First-principles data

gas-phase ligand exchange Ni(CH2CHCH2)Cp + SiF4 → NiCpF + SiF3CH2CHCH2 / ωB97M-V//ωB97X-D3(BJ) (remark: not checked against measurements; spin-contaminated) / enthalpy of the singlet transition state for step 1 of 2 relative to the separated reactants at 298 K: 122.6 kJ mol⁻¹
gas-phase ligand exchange Ru(Me-amd)2(CO)2 + BCl3 → Ru(Me-amd)Cl(CO)2 + BCl2N(C(CH3)(NCH3))(CH3), Me-amd: N,N'-dimethylacetamidinate / r2SCAN-D4//ωB97X-D3(BJ) (remark: not checked against measurements) / enthalpy of the singlet transition state for step 2 of 2 relative to the separated reactants at 298 K: -25.2 kJ mol⁻¹